HSEsol run on Sn₂CuAu [P3̄m1] finished: theoretical E_g = 0.00 eV
mBEEF run on InPdPtZr [F4̄3m] finished: theoretical E_g = 0.00 eV
HISS run on double perovskite NiMnSc₂O₆ (remark: not the ground state) finished: theoretical E_g = 3.88 eV
HISS run on rock-salt NpS finished: theoretical E_g = 0.00 eV
DFT (r2SCAN) run on AlRu₃Sc₂ [Cmmm], (100) slab, film thickness 8.7 Å finished: theoretical E_g = 0.00 eV
DFT-PBEsol run on Al₆CuNiPt₂ [P3m1], (112̄0) slab, film thickness 8.3 Å finished: theoretical E_g = 0.00 eV
hybrid DFT (HSE06) run on Ga₂Ni₂Ba [I4/mmm], (100) slab, film thickness 4.2 Å finished: theoretical E_g = 0.00 eV
hybrid DFT (HSE06) run on Sn₂Si₇C₃ [Cm] finished: theoretical E_g = 0.00 eV
hybrid DFT (HSE06) run on Ba2Pt2Al [R-3m], (10-10) surface, 5.0 Å film finished: theoretical E_g = 0.00 eV
LAK run on Rh₅La₂B₄ [Fmmm] finished: theoretical E_g = 0.00 eV
DFT-PBEsol run on Co3PtNi2 [C2/m] finished: theoretical E_g = 0.00 eV
DFT-PBEsol run on AgLuBaS₃ [Cmcm] finished: theoretical E_g = 1.44 eV